According to r2SCAN+rVV10, an unsupported (001) thin film of I41/amd anatase TiO2 with a thickness of 3 metal-atom layers (zero adsorbate coverage) (remark: not checked against measurements) has a magnitude of the in-plane cation–anion polar displacement at the film center of 0.031 Å and an out-of-plane polar displacement of cations relative to anions at the film centre (magnitude) of 0.000 Å.
According to r2SCAN+rVV10, a vacuum-separated Hf0.5Zr0.5O2 (101) slab containing 5 cation planes and constructed from the tetragonal structure (space group P42/nmc) (orientation given in the axes of a 3.6 × 3.6 × 5.2 Å cell, Hf planes alternating with Zr planes, 3 NH3 per surface, in-plane cell area 45 Å²) (remark: not checked against measurements; it may have no barrier to the lower form; only metastable) has a magnitude of the in-plane cation–anion polar displacement at the film center of 0.028 Å and an out-of-plane polar displacement of cations relative to anions at the film centre (magnitude) of 0.002 Å.
According to r2SCAN+rVV10, a vacuum-separated HfO2 (001) slab containing 6 cation planes and constructed from the tetragonal structure (space group P42/nmc) (2 O removed from each face of the 25 Å² slab cell with 2 F added for each one, indexed using cell edges of 3.6, 3.6 and 5.2 Å) (remark: not checked against measurements; it may have no barrier to the lower form; only metastable) has a magnitude of the in-plane cation–anion polar displacement at the film center of 0.022 Å and an out-of-plane polar displacement of cations relative to anions at the film centre (magnitude) of 0.000 Å.
According to r2SCAN+rVV10, a vacuum-separated ZrO2 (-111) slab containing 2 cation layers and constructed from the monoclinic structure (space group P21/c) (4 O per face in a 44 Å² surface unit cell, each replaced with 2 F) (remark: not checked against measurements; it may have no barrier to the lower form; only metastable) has a magnitude of the in-plane cation–anion polar displacement at the film center of 0.020 Å and an out-of-plane polar displacement of cations relative to anions at the film centre (magnitude) of 0.021 Å.